Simulation summary

Compound, Symmetry, Case, Functional, Result
Fe1 Ni4, #166, "cobalt atom occupying a nickel lattice site (CoNi) (next to 3 Fe and 9 Ni), 1 in 28", DFT-PBEsol, electronic DOS in a window of about ±0.4 eV centered on the Fermi energy 1.309 states/eV per atom; spin polarization around the Fermi energy -49.34 %; total spin moment per cell 35.36 Bohr magnetons; highest spin moment of any atom 2.408 Bohr magnetons
N1 S3 Se3 Y8, #166, "neutral nitrogen interstitial (N_i), 30-atom cell", DFT-r2SCAN, electronic DOS in a window of about ±0.4 eV centered on the Fermi energy 0.384 states/eV per atom
Ga1 Pt3 Sr4, #25, -, r2SCAN+SOC, electronic DOS in a window of about ±0.4 eV centered on the Fermi energy 0.414 states/eV per atom
Co1 Sn1 Ti4, #124, "cadmium atom occupying a tin lattice site (CdSn), 1 in 4", DFT-HSE06, electronic DOS in a window of about ±0.4 eV centered on the Fermi energy 0.833 states/eV per atom
Au1 Cu1 Si2 Sr1, #119, "zinc atom occupying a copper lattice site (ZnCu), 1 in 5", rMS-RPBEl, electronic DOS in a window of about ±0.4 eV centered on the Fermi energy 0.296 states/eV per atom
Fe3Pt4Ni5, P-4m2, -, DFT-PBEsol, electronic DOS in a window of about ±0.4 eV centered on the Fermi energy 0.950 states/eV per atom; spin polarization around the Fermi energy -57.16 %; highest spin moment of any atom 3.075 Bohr magnetons
Mo1 S3 Se1 V1, #25, "neutral antisite sulfur on the selenium sublattice (S_Se), 24-atom cell", DFT (LDA), electronic DOS in a window of about ±0.4 eV centered on the Fermi energy 0.554 states/eV per atom
NiAs-type SnCu, #194, "palladium atom occupying a tin lattice site (PdSn), 25% Pd", r2SCAN-L, electronic DOS in a window of about ±0.4 eV centered on the Fermi energy 0.444 states/eV per atom
Ge1 Ni3 Pt1 Si3, #146, "neutral germanium vacancy (VGe), 32-atom cell", DFT-r2SCAN, electronic DOS in a window of about ±0.4 eV centered on the Fermi energy 0.327 states/eV per atom
beta-Mn-type Mo3Al2C, -, "chromium atom occupying a molybdenum lattice site (CrMo), 1 in 12", OFR2, electronic DOS in a window of about ±0.4 eV centered on the Fermi energy 0.626 states/eV per atom; spin polarization around the Fermi energy 6.31 %; total spin moment per cell 2.056 Bohr magnetons; highest spin moment of any atom 1.945 Bohr magnetons
Hf1 Ni4 P2, #136, "neutral phosphorus vacancy (VP), 28-atom cell", r2SCAN+rVV10, electronic DOS in a window of about ±0.4 eV centered on the Fermi energy 0.671 states/eV per atom
IrRhCuSi, F-43m, -, DFT-PBEsol, electronic DOS in a window of about ±0.4 eV centered on the Fermi energy 0.434 states/eV per atom